DFT results

[r²SCAN] Ga2Ni3Zr [P6_3/mmc]: volume per atom = 13.6 Å³/atom
[r²SCAN] GdCo3ZnB [P6/mmm], (11-22) surface: E_surf = 1.92 J/m^2
[a photodiode's simulation (drift-diffusion, with HSE06's gap and carriers and r²SCAN+rVV10's spectrum)] Bi2SeS2 [R-3m]: bandwidth (BW) as a photodiode = 13.76 GHz, bandwidth-efficiency product = 12.07 GHz, photocurrent density at saturation = 14393.9 A/cm², QE (λ = 940 nm) = 88 %
[rev-vdW-DF2] BiTeS4 [P2/m]: net spin moment = 0.00 μ_B/atom
[r²SCANh] ZnCa5O6 [C2/m]: high-frequency dielectric constant ε∞ = 3.58, lowest zone-centre optical mode frequency = 49 cm⁻¹, highest zone-centre vibrational frequency including the LO shift = 586 cm⁻¹
[perturbation theory (r²SCAN)] α-As2Te3: ε∞ (AMSET input) = 29.5
[r²SCAN] BeLuGe [P-6m2], (0001) surface plane: E_surf = 2.00 J/m^2
[r²SCAN+rVV10] Pr2NBr2F [Ibam], (010) surface: E_surf = 0.28 J/m^2
[r²SCAN] Cr3B2 [P4/mbm]: net spin moment = 0.00 μ_B/atom
[r²SCAN+rVV10] ordered Mg0.5Zn0.5Te [P-4m2]: lattice thermal conductivity κa at 300 K from r2SCAN BTE calculations = 12.40 W/mK, BTE-calculated b-direction phonon thermal conductivity κph at 300 K in r2SCAN = 12.40 W/mK, lattice thermal conductivity along the c axis at 300 K (BTE, r2SCAN) = 10.64 W/mK, mean free path above which phonons carry half of the heat at 300 K (Boltzmann transport, r²SCAN) = 228.5 nm, isotropic average of the lattice thermal conductivity tensor at 300 K without isotopic disorder (phonon Boltzmann equation, r2SCAN meta-GGA) = 12.25 W/mK, four-phonon scattering fraction for heat-carrying modes at 300 K from the Boltzmann transport equation with r2SCAN = 21.1 %
[r²SCAN] HfNbSn [Cmce]: theoretical band gap Eg = 0.00 eV
[r²SCAN] ordered Mg0.5Cd0.5Ag [Fm-3m], (331) surface plane (remark: perhaps lowered by a distortion): E_surf = 0.97 J/m^2
[r²SCAN+rVV10] TaHfSe [P4/nmm], (001) surface plane: work function φ = 4.05 eV
[r²SCAN with independent particles and HSE06's gap] wolframite TaInO4 [P2/c], gap: HSE06, wavelength: 589, thickness: 500: difference in optical absorption threshold between polarizations = 0.13 eV, absorption coefficient at 589 nm = 0.00 per μm, maximum theoretical power conversion efficiency (PCE) of a solar absorber layer 500 nm thick = 0.0 %, IPA optical dielectric constant = 4.23, Abbe number Vd = 35.8
[r²SCAN] Hf3SiN [Cmcm], (130) surface plane: E_surf = 1.78 J/m^2
[HSE06, on the structure from r²SCAN] double perovskite WCaSr2O6 [P2_1/c]: ε∞ (HSE06) = 3.78
[r²SCAN+U] MgBr2 [P-3m1]: net spin moment = 0.00 μ_B/atom
[Meep, on r²SCAN] Co6Pa2B [Fm-3m], gap: HSE06: two-pitch best-focus delta of the mask = 11.3 nm, contrast for dense lines and spaces on the mask = 92.7 %
[HSE06] W2ScAgO8 [C2/m]: E_f = -2.20 eV/atom
[time-dependent r²SCAN] Al5RhTi [P4/mmm]: main peak position of the TDDFT energy-loss function = 17.0 eV
[phonons alone in r²SCAN, at 300 K] Zn2Ca2Si3 [Cmcm]: electronic mean free path ℓ at T = 300 K calculated with r²SCAN = 5.6 nm
[Boltzmann equation in the hybrid HSE06, with Si's mass set to 116.2] chalcopyrite MgSiAs2 [I-42d], temperature: 300, mass of: Si, mass: 116.2: average lattice thermal conductivity at 300 K from the Boltzmann transport equation (HSE06, mass of one element changed) = 14.55 W/mK, maximum directional κ_lat at T = 300 K from the phonon BTE with HSE06 force constants and an artificial mass for one element = 15.47 W/mK, HSE06 Boltzmann-transport lattice thermal conductivity κl along the poorest-conducting direction at 300 K after mass substitution on one element = 14.09 W/mK, HSE06 BTE anisotropy factor of κ_lat (max/min over directions) at T = 300 K with the mass of one atomic species changed = 1.10, HSE06-BTE mean phonon thermal conductivity κph at 300 K with no isotope disorder and the mass of one element substituted = 14.76 W/mK, average phonon linewidth-to-frequency ratio at 300 K from the HSE06 Boltzmann transport equation with the mass of one element altered = 0.62 %
[HSE06] HgNa3F7 [P1]: theoretical smallest valence-to-conduction band separation at the same k-point = 1.36 eV
[r²SCAN+rVV10] BeHg4S5 [I-4]: density = 7.11 g/cm³, energy relative to competing phases = 50 meV per atom, cohesive energy = 2.61 eV/atom